zinc-blende Si0.5Ge0.5, substitutional Pd on the Si site (Pd_{Si}), an ordered alloy, charge -1, spin 1/2, about C1 symmetry, nucleus: Ge with 3 Si at 2.36 to 2.40 Å and 1 Pd at 2.39 Å, 2.39 Å from the atom with the most spin / PBEsol on HSE06 geometries (remark: not the lowest state that a search found; the ground state is unsure; sensitive to the k-mesh) / net unpaired spin inside the atomic Voronoi polyhedron: 0.059 electrons
ordered Hf0.5Zr0.5O2 in #7, Sr–Ta complex (Sr_{Hf}–Ta_{Hf}), polar orthorhombic phase, Hf and Zr in alternate (001) planes, charge 0, spin 1/2, about C1 symmetry, nucleus: Sr with 8 O at 2.32 to 3.05 Å, part of the defect, 2.33 Å from the atom with the most spin / r2SCAN on HSE06 geometries (remark: this charge is never the stable one) / net unpaired spin inside the atomic Voronoi polyhedron: 0.021 electrons
rutile stannic oxide, substitutional Sc on the Sn site (Sc_{Sn}), charge +1, spin 1, about C2v symmetry, nucleus: Sn with 6 O at 2.04 to 2.09 Å, 4.81 Å from the atom with the most spin, mean of 4 alike / r2SCAN on HSE06 geometries / net unpaired spin inside the atomic Voronoi polyhedron: 0.000 electrons
A-lanthanum(III) oxide, Y–Zr complex (Y_{La}–Zr_{La}), charge 0, spin 1/2, about Cs symmetry, nucleus: Zr with 5 O at 2.06 to 2.13 Å, part of the defect and with the most spin / hybrid DFT (HSE06) (remark: this charge is never the stable one) / net unpaired spin inside the atomic Voronoi polyhedron: 0.177 electrons / PAW-sphere s spin population of the atom: 0.011 electrons / atomic p spin population ρp (PAW sphere): 0.003 electrons / integrated d spin density inside the atomic PAW sphere: 0.083 electrons / f-electron spin density integrated over the atomic PAW sphere: 0.001 electrons
monoclinic hafnium dioxide in #14, C–Ta complex (C_{O}–Ta_{Hf}), charge -2, spin 1/2, on the O site with 4 Hf at a mean 2.20 Å, about C1 symmetry, nucleus: Hf with 7 O at 2.05 to 2.26 Å, 3.43 Å from the atom with the most spin / DD-PBE0 on HSE06 geometries / net unpaired spin inside the atomic Voronoi polyhedron: 0.010 electrons
c-silicon, Au–In complex (Au_{Si}–In_{Si}), charge +1, spin 1/2, about Cs symmetry, nucleus: Si with 4 Si at 2.35 to 2.36 Å, 3.73 Å from the atom with the most spin, mean of 2 alike / DD-PBE0 on HSE06 geometries / net unpaired spin inside the atomic Voronoi polyhedron: 0.026 electrons
ZB indium(III) phosphide, H interstitial (H_{i}), charge 0, spin 1/2, about C3v symmetry, nucleus: In with 4 P at 2.55 to 2.56 Å, 4.23 Å from the atom with the most spin, mean of 3 alike / PBEsol on HSE06 geometries (remark: this charge is never the stable one) / net unpaired spin inside the atomic Voronoi polyhedron: 0.019 electrons
cubic gallium(III) arsenide, O–Sn complex (O_{As}–Sn_{Ga}), charge +1, spin 1/2, about C3v symmetry, nucleus: Ga with 1 O at 2.03 Å and 3 As at 2.44 to 2.51 Å, 3.82 Å from the atom with the most spin, mean of 3 alike / PBEsol on HSE06 geometries (remark: this charge is never the stable one) / net unpaired spin inside the atomic Voronoi polyhedron: 0.013 electrons
α-quartz silicon dioxide, S–O complex (S_{O}–O_{i}), charge -1, spin 1/2, about C1 symmetry, nucleus: Si with 4 O at 1.64 to 1.77 Å and 1 S at 2.09 Å, 2.09 Å from the atom with the most spin / r2SCAN on HSE06 geometries (remark: this charge is never the stable one) / net unpaired spin inside the atomic Voronoi polyhedron: -0.007 electrons
4H-silicon carbide in #186, substitutional Rh on the Si site (Rh_{Si}), 4H polytype, charge -1, spin 1, on the hexagonal site of Si, about Cs symmetry, nucleus: Si with 4 C at 1.85 to 1.89 Å, 3.08 Å from the atom with the most spin, mean of 2 alike / hybrid DFT (HSE06) (remark: the ground state is unsure) / net unpaired spin inside the atomic Voronoi polyhedron: 0.029 electrons / PAW-sphere s spin population of the atom: 0.002 electrons / atomic p spin population ρp (PAW sphere): 0.002 electrons / integrated d spin density inside the atomic PAW sphere: 0.007 electrons
monoclinic ZrO2 in P21/c, Si on Zr's site next to Y on Zr's site, charge 0, spin 1/2, about C1 symmetry, nucleus: Si with 4 O at 1.63 to 1.69 Å, part of the defect, 3.23 Å from the atom with the most spin / r2SCAN on HSE06 geometries (remark: a lower, rearranged state exists) / net unpaired spin inside the atomic Voronoi polyhedron: -0.001 electrons
HfSiO4 in I41/amd, Sn on Hf's site, charge -1, spin 1/2, about D2d symmetry, nucleus: Si with 4 O at 1.61 to 1.63 Å, 3.65 Å from the atom with the most spin, mean of 4 alike / hybrid DFT (HSE06) (remark: this charge is never the stable one) / net unpaired spin inside the atomic Voronoi polyhedron: 0.005 electrons / PAW-sphere s spin population of the atom: 0.002 electrons / atomic p spin population ρp (PAW sphere): 0.003 electrons / integrated d spin density inside the atomic PAW sphere: 0.001 electrons
β-silicon nitride, substitutional Rh on the Si site (Rh_{Si}), charge -1, spin 1, about C1 symmetry, nucleus: Si with 4 N at 1.66 to 1.75 Å, 3.07 Å from the atom with the most spin / PBEsol on HSE06 geometries / net unpaired spin inside the atomic Voronoi polyhedron: 0.015 electrons
wurtzite gallium(III) nitride, Sc–N complex (Sc_{Ga}–N_{i}), charge +2, spin 1/2, about Cs symmetry, nucleus: Ga with 4 N at 1.91 to 2.01 Å, 4.54 Å from the atom with the most spin, mean of 2 alike / PBEsol on HSE06 geometries / net unpaired spin inside the atomic Voronoi polyhedron: 0.003 electrons
diamond-cubic germanium, substitutional Mg (Mg_{Ge}), at the measured lattice, charge -1, spin 1/2, about Cs symmetry, nucleus: Ge with 4 Ge at 2.42 to 2.46 Å, 2.42 Å from the atom with the most spin, mean of 2 alike / PBEsol on HSE06 geometries (remark: not fully relaxed; probably depends on the cell's size; sensitive to the k-mesh) / net unpaired spin inside the atomic Voronoi polyhedron: 0.020 electrons
cubic yttrium(III) oxide in #206, N–vacancy complex (N_{O}–Va_{Y}), charge -1, spin 1/2, on the Y site with 6 O at a mean 2.28 Å, about C1 symmetry, nucleus: Y with 6 O at 2.22 to 2.37 Å, 3.31 Å from the atom with the most spin / PBEsol on HSE06 geometries (remark: this charge is never the stable one) / net unpaired spin inside the atomic Voronoi polyhedron: 0.006 electrons
rutile titania, substitutional Tc on the Ti site (Tc_{Ti}), charge 0, spin 3/2, about D2h symmetry, nucleus: Tc with 6 O at 1.99 to 2.00 Å, part of the defect and with the most spin / r2SCAN on HSE06 geometries / net unpaired spin inside the atomic Voronoi polyhedron: 2.232 electrons
zinc-blende gallium(III) phosphide, S–vacancy complex (S_{P}–Va_{Ga}), charge 0, spin 1, about C3v symmetry, nucleus: Ga with 4 P at 2.36 Å, 4.59 Å from the atom with the most spin, mean of 6 alike / DD-PBE0 on HSE06 geometries / net unpaired spin inside the atomic Voronoi polyhedron: -0.001 electrons
InGaZnO4 (IGZO) in #10, substitutional W on the In site (W_{In}), Ga and Zn ordered in rows, charge +1, spin 1, on the In site with 6 O at a mean 2.19 Å, about C2h symmetry, nucleus: W with 6 O at 2.02 to 2.13 Å, part of the defect and with the most spin / PBEsol on HSE06 geometries (remark: sensitive to the k-mesh) / net unpaired spin inside the atomic Voronoi polyhedron: 1.325 electrons
C (carbon) in #227, substitutional Y (Y_{C}), charge 0, spin 1/2, about Cs symmetry, nucleus: C with 3 C at 1.46 to 1.50 Å and 1 Y at 1.94 Å, with the most spin, mean of 2 alike / r2SCAN on HSE06 geometries / net unpaired spin inside the atomic Voronoi polyhedron: 0.308 electrons